Simulation summary

crystal  system  functional  remark  result
c-Ge (Fd-3m) at a substitutional Ga doping level of 3.4×10²⁰ cm⁻³ (atomic fraction 0.781%)  periodically doped with neutral impurities, r2SCAN cell parameters from before doping, excluding SOC, CB edge read at the L point  TASK on r²SCAN geometries  not checked against measurements  band velocity at EF normalised to the undoped value after correction for band folding by the dopant array 0.99; band-unfolding weight on the Fermi surface 97 %; gallium admixture in the band at the Fermi energy 1.6 %; wavefunction weight of the undoped band on the replaced atom at kF 0.8 %
Ga-site-doped InGaZnO4 (R3m, Hf/(Hf + Ga) = 6.25 at.%, N_Hf = 7.7×10²⁰ cm⁻³)  Ga and Zn on separate crystal planes, periodically arranged neutral dopants, cell fixed to the undoped r2SCAN one, spin-orbit interaction omitted  r²SCAN  not checked against measurements  band velocity at EF normalised to the undoped value after correction for band folding by the dopant array 0.98; band-unfolding weight on the Fermi surface 99 %; hafnium admixture in the band at the Fermi energy 0.6 %; wavefunction weight of the undoped band on the replaced atom at kF 1.0 %
C-doped SiGe (F-43m, 3.7×10²⁰ cm⁻³, 1.56% of Si sites substituted)  ordered alloy, neutral dopants in a periodic supercell, undoped r2SCAN lattice parameters, without SOC  TASK on r²SCAN geometries  not checked against measurements  doped-to-undoped conduction band velocity ratio at the filling level for one electron per dopant, corrected for supercell band folding 0.94; Bloch spectral weight of the unfolded CB where EF would lie if each dopant donated one electron 63 %; C contribution to the conduction band at the energy reached by filling it with one electron per dopant 7.0 %; pre-doping CB weight on the replaced atom at EF for 1 e⁻ per dopant 0.7 %
SnO2 (P42/mnm) with Ta on 2.08% of the Sn sites (5.7×10²⁰ cm⁻³)  periodic array of neutral dopants, at the undoped r2SCAN lattice, no spin-orbit coupling  TASK on r²SCAN geometries  not checked against measurements  band velocity at EF normalised to the undoped value after correction for band folding by the dopant array 0.98; band-unfolding weight on the Fermi surface 98 %; tantalum admixture in the band at the Fermi energy 0.4 %; wavefunction weight of the undoped band on the replaced atom at kF 1.2 %
hexagonal 2H-WS2 (P63/mmc) with S sites 2.08% occupied by As (7.7×10²⁰ dopants/cm³)  periodically doped bulk layered solid, neutral dopants, cell held at the pristine r2SCAN+rVV10 size and shape, no spin-orbit interaction  LAK on r²SCAN+rVV10 geometries  not checked against measurements  band velocity at EF normalised to the undoped value after correction for band folding by the dopant array 0.97; band-unfolding weight on the Fermi surface 91 %; arsenic admixture in the band at the Fermi energy 3.3 %; wavefunction weight of the undoped band on the replaced atom at kF 0.7 %
In2O3 (Ia-3) with Ge on 6.25% of the In sites (1.9×10²¹ cm⁻³)  periodic array of neutral dopants, site beside 6 O, at the undoped r2SCAN lattice, site symmetry -3, no spin-orbit coupling  TASK on r²SCAN geometries  not checked against measurements; another form is close in energy, and other methods may prefer it  band velocity at EF normalised to the undoped value after correction for band folding by the dopant array 1; band-unfolding weight on the Fermi surface 95 %; germanium admixture in the band at the Fermi energy 4.2 %; wavefunction weight of the undoped band on the replaced atom at kF 3.4 %
Be-doped InP (F-43m, 3.1×10²⁰ cm⁻³, 1.56% of In sites substituted)  neutral dopant repeated periodically, cell clamped at the dopant-free r2SCAN+rVV10 lattice, SO coupling ignored  TASK on r²SCAN geometries  not checked against measurements  band velocity at EF normalised to the undoped value after correction for band folding by the dopant array 0.98; band-unfolding weight on the Fermi surface 98 %; beryllium admixture in the band at the Fermi energy 0.2 %; wavefunction weight of the undoped band on the replaced atom at kF 0.4 %
bulk ZnO (P63mc) in which zirconium occupies 2.78% of the zinc positions (impurity density 1.2×10²¹ cm⁻³)  without spin-orbit coupling, periodic arrangement of neutral dopant atoms, undoped bulk r2SCAN cell dimensions  HSE06 on r²SCAN geometries  not checked against measurements  band velocity at EF normalised to the undoped value after correction for band folding by the dopant array 1.02; band-unfolding weight on the Fermi surface 96 %; zirconium admixture in the band at the Fermi energy 1.2 %; wavefunction weight of the undoped band on the replaced atom at kF 1.2 %